Computed values

Crystal	Symmetry	System	Method	Remark	Result
dinickel orthosilicate (Ni2SiO4)	Fd-3m, no. 227	Si-site Ir, on 1 of 4 sublattice sites	HSE06	-	lattice constant a 8.146 Å; ⟨d_NN⟩ (dopant site, 4-fold coordination) 1.916 Å; volume change per atom 3.710 %
Al2SmZn2	I4/mmm, no. 139	-	PBEsol	not the ground state	lattice constant a 4.148 Å; unit-cell edge length c 10.93 Å
(100) CuFSeSr surface	P4/nmm, no. 129	d_slab = 8.0 Å	PBEsol	-	E_vac − E_CBM 2.5 eV
Pd2VW3	P4mm, no. 99	-	PET-OMat-S (machine-learned potential)	-	atomic volume 15 A^3/atom